Computed values

When lateral Ru diffusion within the coincidence-lattice interface of Rh(111) on Ti-terminated TiN(111) (matched at 16:13 surface cells, rotated by 13.9°, TiN strained by -0.4% and -0.4%) is calculated with PBEsol (remark: the same calculation in r2SCAN missed its lab check; an idealized interface; metastable, as the host can rebuild around the defect; not relaxed in its magnetic state), the ΔE for moving the solute from its most stable bulk Rh site to the segregation site (negative = downhill) is 0.07 eV.

We ran r2SCAN on Cu diffusion along the Σ7 (321)[-111] symmetric tilt grain boundary in fcc Rh (remark: this method missed its lab check) and found that its ΔE for moving the solute from its most stable bulk Rh site to the segregation site (negative = downhill) is -0.19 eV.

When Be diffusion along the coincidence interface of Rh(111) with Al-terminated α-Al2O3(0001) (matched at 3:1 surface cells, rotated by 30°, Al2O3 strained by -2.2% and -2.2%) is calculated with RPBE (remark: the same calculation in r2SCAN missed its lab check; an idealized interface; the cell's two interfaces act on each other across the thin layer), the ΔE for moving the solute from its most stable bulk Rh site to the segregation site (negative = downhill) is -1.78 eV.

When Si diffusion along the coincidence interface of Rh(111) with Si-terminated 3C-SiC(111) (matched at 4:3 surface cells, rotated by 30°, SiC strained by 0.7% and 0.7%) is calculated with RPBE (remark: the same calculation in r2SCAN missed its lab check; an idealized interface), the ΔE for moving the solute from its most stable bulk Rh site to the segregation site (negative = downhill) is -0.11 eV.

When Au diffusion along the coincidence interface of Rh(111) with O-terminated α-quartz SiO2(0001) (matched at 13:4 surface cells, rotated by 13.9°, SiO2 strained by -1.5% and -1.5%) is calculated with RPBE (remark: the same calculation in r2SCAN missed its lab check; an idealized interface), the ΔE for moving the solute from its most stable bulk Rh site to the segregation site (negative = downhill) is -0.84 eV.

We ran r2SCAN on B diffusion along the coincidence interface of Rh(111) with Ti(0001) (matched at 16:13 surface cells, rotated by 13.9°, Ti strained by 1.6% and 1.6%) (remark: this method missed its lab check; an idealized interface; metastable, as the host can rebuild around the defect) and found that its ΔE for moving the solute from its most stable bulk Rh site to the segregation site (negative = downhill) is -0.24 eV.